First-principles data

DFT (PBEsol) gives ZnTe (F-43m) (+1.5% shear strain between [001] and [110]) (remark: doubtful) an average ε∞ of 9.105 and a long-wavelength refractive index n∞ averaged over polarisation directions of 3.018. As measured, unstrained ZnTe (F-43m) has an electronic permittivity of 7.28 (300 K). As measured, unstrained ZnTe (zincblende, F-43m) has a refractive index of 2.8 (at 1030 nm). DFT (PBEsol) gives orthorhombic AlIn4P5 (Imm2, #44) (remark: doubtful) an average ε∞ of 10.52, a directionally averaged lattice thermal conductivity κL at 300 K of 25.61 W/m-K, a κl,avg (300 K, no isotope scattering) of 25.70 W/m-K and a long-wavelength refractive index n∞ averaged over polarisation directions of 3.244. DFT (PBEsol) predicts that orthorhombic Rb2KCsBr4F4 (Amm2, #38) has an average ε∞ of 2.883 and a long-wavelength refractive index n∞ averaged over polarisation directions of 1.698. DFT (r2SCAN) predicts that monoclinic Y2SiGeO7 (P21/m, #11) has an average ε∞ of 3.238 and a long-wavelength refractive index n∞ averaged over polarisation directions of 1.799. DFT (r2SCAN) predicts that monoclinic Ag2BaSiTe2SSe (Cm, #8) (remark: doubtful) has an average ε∞ of 7.057 and a long-wavelength refractive index n∞ averaged over polarisation directions of 2.657. DFT (r2SCAN) gives monoclinic In2Sc2YN5 (Cm, #8) (+4.5% biaxial strain in the (001) plane, other dimensions held) an average ε∞ of 8.891 and a long-wavelength refractive index n∞ averaged over polarisation directions of 2.982. EV93 gives cubic TaKF6 (Fm-3m, #225) an average ε∞ of 1.717, a long-wavelength refractive index n∞ averaged over polarisation directions of 1.310 and a double refraction (ne − no) of 0.000. DFT (PBEsol) gives monoclinic PdTlRbF3Br (Pm, #6) (+2% biaxial strain in the (001) plane, other dimensions held) an average ε∞ of 3.293 and a long-wavelength refractive index n∞ averaged over polarisation directions of 1.815. DFT (LDA) predicts that rhombohedral NbTaK2O6 (R3, #146) has an average ε∞ of 3.736, a long-wavelength refractive index n∞ averaged over polarisation directions of 1.933 and a double refraction (ne − no) of -0.316. In the lab, KTa0.5Nb0.5O3 (alloy) shows a refractive index of 2.275 (film, at 488 nm). r2SCAN+D3(BJ)-ATM predicts that rhombohedral MgSr2N6C6O6 (R-3, #148) has an average ε∞ of 3.263, a long-wavelength refractive index n∞ averaged over polarisation directions of 1.806 and a double refraction (ne − no) of -0.304. DFT (PBEsol) gives orthorhombic Mg3O2Se (Immm, #71) (remark: doubtful) an average ε∞ of 4.710 and a long-wavelength refractive index n∞ averaged over polarisation directions of 2.170. DFT (PBEsol) gives Sr4PbTe3Se2 (Cm) an average ε∞ of 7.809 and a long-wavelength refractive index n∞ averaged over polarisation directions of 2.795. AK13 predicts that Cd2HgS2Te (I-4m2) has an average ε∞ of 6.207 and a long-wavelength refractive index n∞ averaged over polarisation directions of 2.491. r2SCAN+D3(BJ) gives monoclinic B5P2AsBi2 (C2, #5) (at 5 GPa) an average ε∞ of 11.71 and a long-wavelength refractive index n∞ averaged over polarisation directions of 3.422. DFT (PBEsol) gives orthorhombic BeCdSSe (Pmn21, #31) an average ε∞ of 6.326 and a long-wavelength refractive index n∞ averaged over polarisation directions of 2.515. r2SCAN+D3(BJ) gives GaPOSe2S (P1) an average ε∞ of 4.987 and a long-wavelength refractive index n∞ averaged over polarisation directions of 2.233. GAM gives orthorhombic Y2La2O4TeSe (Amm2, #38) an average ε∞ of 6.998 and a long-wavelength refractive index n∞ averaged over polarisation directions of 2.645. DFT (PBEsol) predicts that CdS (P42/mnm) (remark: doubtful) has an average ε∞ of 5.934 and a long-wavelength refractive index n∞ averaged over polarisation directions of 2.436. As measured, CdS (P63mc) has an electronic permittivity of 5.3. As measured, CdS (greenockite, P63mc) has a refractive index of 2.506 (at 589 nm). r2SCAN+D3(BJ) predicts that cubic Ra2NaO6Br (Fm-3m, #225) (on the lattice of NaRa2O6I) (remark: doubtful) has an average ε∞ of 3.642 and a long-wavelength refractive index n∞ averaged over polarisation directions of 1.908. r2SCAN+D3(BJ) predicts that monoclinic AgSrO2 (C2/m, #12) (-1.2% uniaxial strain along [001]) (remark: doubtful) has an average ε∞ of 9.429 and a long-wavelength refractive index n∞ averaged over polarisation directions of 3.071. DFT (LDA) gives Ir2SbAsSe2 (P21) an average ε∞ of 18.30 and a long-wavelength refractive index n∞ averaged over polarisation directions of 4.278. DFT (PBEsol) predicts that rhombohedral AuK3Se2 (R-3c, #167) has an average ε∞ of 3.877, a long-wavelength refractive index n∞ averaged over polarisation directions of 1.969 and a double refraction (ne − no) of 0.425. DFT (LDA) predicts that cubic RbCsSiH6 (F-43m, #216) has an average ε∞ of 3.439, a long-wavelength refractive index n∞ averaged over polarisation directions of 1.855 and a double refraction (ne − no) of 0.000. DFT (LDA) predicts that rock-salt PbTe (Fm-3m) (remark: doubtful) has an average ε∞ of 32.48 and a long-wavelength refractive index n∞ averaged over polarisation directions of 5.699. In experiments on it, the electronic permittivity is 32.8 and the refractive index is 5.48 (at 18520 nm). EV93 predicts that orthorhombic MgRb2I3Cl (Immm, #71) has an average ε∞ of 3.034 and a long-wavelength refractive index n∞ averaged over polarisation directions of 1.742. DFT (PBEsol) predicts that FrCsPtH2 (Cmcm) has an average ε∞ of 5.467 and a long-wavelength refractive index n∞ averaged over polarisation directions of 2.338. N12 gives BeCd4S5 (I-4) (at 2 GPa) an average ε∞ of 5.645, a long-wavelength refractive index n∞ averaged over polarisation directions of 2.376 and a double refraction (ne − no) of 0.011. DFT (PBEsol) gives monoclinic Ba4P2ClBr (P2/m, #10) (remark: doubtful) an average ε∞ of 5.903 and a long-wavelength refractive index n∞ averaged over polarisation directions of 2.430. DFT (PBEsol) predicts that B3 CaO has an average ε∞ of 3.339, a long-wavelength refractive index n∞ averaged over polarisation directions of 1.827 and a double refraction (ne − no) of 0.000. As measured, CaO (Fm-3m) has a refractive index of 1.83 (at 589.3 nm, 293 K). As measured, CaO (rocksalt, Fm-3m) has an electronic permittivity of 3.33. DFT (r2SCAN) predicts that hexagonal BiTeF (P63mc, #186) (+1% biaxial strain in the (0001) plane) has an average ε∞ of 8.162 and a long-wavelength refractive index n∞ averaged over polarisation directions of 2.857. AK13 gives orthorhombic NaO2Cl (Cmcm, #63) an average ε∞ of 2.268 and a long-wavelength refractive index n∞ averaged over polarisation directions of 1.506. DFT (PBEsol) gives triclinic Ag2BaSiS3Se (P1, #1) (remark: doubtful) an average ε∞ of 7.037 and a long-wavelength refractive index n∞ averaged over polarisation directions of 2.653.